Computed values

Q: What does DFT (LDA) give for GeSSe in #14 (remark: doubtful)?
A: The hole conductivity effective mass (directional harmonic mean) is 1.893 m₀.

Task: estimate the DFT-PBEsol result for Zr2InN(11-20) surface in #166 (8.1-Å-thick slab).
Answer: surface formation energy 1.82 J m-2

Q: What does r2SCAN+rVV10 give for a carbon substitutional on oxygen (next to 2 Cu) in Sr2CuO3 in #71 (6.67% C doping)?
A: The DOS near E_F (about ±0.4 eV) is 0.221 states/eV per atom.

Q: What does M11 give for the neutral germanium vacancy in CdIn2GeN4 in #121 (32-atom host supercell)?
A: The calculated largest energy gap near the Fermi level is 5.981 eV, the calculated HOMO-LUMO energy gap ΔE_HL is 5.981 eV, the total spin moment m_s of the cell is 4 Bohr magnetons and the highest spin moment of any atom is 0.598 Bohr magnetons.

Task: estimate the DFT-r2SCAN result for Cu8As(110) surface in #139 (10.8-Å-thick slab).
Answer: surface formation energy 1.77 J m-2

Task: estimate the optPBE-vdW result for the neutral sulfur vacancy (site 4 of 5) in ordered Cd0.5Hg0.5S0.625Te0.375 in #6 (32-atom supercell, referenced to the pure elements) (remark: doubtful: it includes the strain energy of another functional's geometry).
Answer: formation enthalpy 0.94 eV

Q: What does DFT-r2SCAN give for Y3PtAu2In3(10-10) surface in #189 (19.9-Å-thick slab)?
A: The average nearest-neighbor distance ⟨d_NN⟩ is 2.878 Å, the extent of the slab's atomic coordinates along the surface normal is 18.39 Å and the minimum distance between any two atoms is 2.760 Å.

Task: estimate the PBE0 result for ordered PtS0.8Se1.2 in #156.
Answer: calculated largest energy gap near the Fermi level 0.922 eV and calculated HOMO-LUMO energy gap ΔE_HL 0.922 eV

Task: estimate the DFT-PBEsol result for LaSnO(100) surface in #129 (10.1-Å-thick slab) (remark: doubtful).
Answer: DOS near E_F (about ±0.2 eV) 0.239 states/eV per atom

Q: What does M05 give for ordered BeMg0.5Zn2.5S4 in #38?
A: The calculated electronic band gap is 4.93 eV.

Task: estimate the optB88-vdW result for Nb3Ir in #223 (remark: doubtful: the average over energy may be far from the value at the Fermi level itself, and can even change the other way).
Answer: DOS near E_F (about ±0.4 eV) 0.797 states/eV per atom

Q: What does r2SCAN+D3(BJ) give for an ultrathin sheet of Bi2PoSe2 in #160 (2 ML)?
A: The hole conductivity effective mass (directional harmonic mean) is 0.633 m₀.

Task: estimate the DFT-PBEsol result for a vanadium substitutional on aluminum in C11b Cr2Al (1 in every 9 substituted).
Answer: substitutional energy 0.25 eV

Q: What does DFT-r2SCAN give for a bismuth substitutional on antimony in CdSbP in #5 (1 in every 8 substituted)?
A: The calculated largest energy gap near the Fermi level is 0.452 eV and the calculated HOMO-LUMO energy gap ΔE_HL is 0.452 eV.

Task: estimate the DFT-r2SCAN result for SrNi4Sn2(101) surface in #140 (8.2-Å-thick slab).
Answer: average nearest-neighbor distance ⟨d_NN⟩ 2.514 Å, extent of the slab's atomic coordinates along the surface normal 7.248 Å and minimum distance between any two atoms 2.290 Å

Task: estimate the DFT-HSE06 result for a rubidium substitutional on cesium in CsCaN3O6 in #146 (1 in every 4 substituted).
Answer: a-axis length 7.896 Å, unit-cell edge length c 9.654 Å, mean dopant–neighbour distance over the 24 closest atoms 3.605 Å and relative change in volume per atom -1.131 %

Q: What does DD-RSH-CAM give for ordered In0.5Ga0.5AlO3 in #160?
A: The calculated largest energy gap near the Fermi level is 5.740 eV and the calculated HOMO-LUMO energy gap ΔE_HL is 5.740 eV.

Q: What does DFT-r2SCAN give for a niobium substitutional on scandium (next to 4 Ga, 3 Pd and 1 Rh) in Sc4RhPdGa2 in #166 (1 in every 16 substituted)?
A: The substitutional energy is 1.30 eV.

Q: What does DFT-PBEsol give for ZrSeS in Imma?
A: The atomic volume is 23.8 A^3/atom.

Q: What does optB88-vdW give for Mg2YGe2 in #139?
A: The DOS near E_F (about ±0.4 eV) is 0.389 states/eV per atom.

Q: What does DFT-PBEsol give for GeO2(100) surface in #62 (9.7-Å-thick slab)?
A: The surface formation energy is 1.03 J m-2.

Task: estimate the DFT-r2SCAN result for a chlorine substitutional on bromine (5-fold site) in K2NiBr5 in #123 (1 in every 20 substituted) (remark: doubtful: the cells may differ in a second way, such as a distortion that only some of them made, so their differences needn't come from the stated change).
Answer: mean shortest interatomic distance from the doping site 2.313 Å and relative change in volume per atom -0.143 %

Q: What does DFT-HSE06 give for the (11-20) surface of Rb2LiRhBr6 in P-3m1 (14.5 Å film)?
A: The calculated electronic band gap is 2.85 eV.

Q: What does DFT-PBEsol give for a neutral copper antisite on the hafnium site in HfCuAl2 in #123 (32-atom supercell, referenced to the pure elements)?
A: The formation enthalpy is 1.98 eV.

Q: What does AM05 give for Rb2TeBr2Cl2I2 in C2/m (remark: doubtful: it includes the strain energy of another functional's geometry)?
A: The enthalpy of formation is -1.07 eV per atom.

Task: estimate the DFT-PBEsol result for LiFeSn2O6 in #15 (remark: not the ground state).
Answer: highest spin moment of any atom 3.877 Bohr magnetons

Task: estimate the r2SCAN+D3(BJ) result for MoCu5(110) surface in #123 (9.0-Å-thick slab) (remark: doubtful).
Answer: DOS near E_F (about ±0.2 eV) 0.466 states/eV per atom

Task: estimate the PET-OMAD-S (machine-learned potential) result for a neutral niobium antisite on the tantalum site (site 1 of 3) in Ta5NbMo6 in #71 (24-atom supercell, referenced to the pure elements).
Answer: formation enthalpy 0.12 eV

Task: estimate the DFT-r2SCAN result for a neutral interstitial lithium atom in ordered Zr0.5Ti0.5Ge2O6 in #5 (36-atom host supercell).
Answer: total spin moment m_s of the cell 1 Bohr magnetons and highest spin moment of any atom 0.685 Bohr magnetons

Task: estimate the DD-RSH-CAM result for ordered Cd0.4Zn0.6Se0.4Te0.6 in #8.
Answer: calculated largest energy gap near the Fermi level 1.966 eV and calculated HOMO-LUMO energy gap ΔE_HL 1.966 eV

Q: What does PBEsol+U+SOC give for a film with its surfaces parallel to the (001) planes of Ba2Sr2Zn (film thickness ~13 Å, plane indexed on the ordered lattice, La replacing the outermost Sr atoms)?
A: The calculated electronic band gap is 0.00 eV.

Task: estimate the DFT-r2SCAN result for NiCu3(11-20) surface in #166 (3.7-Å-thick slab).
Answer: WF 4.44 eV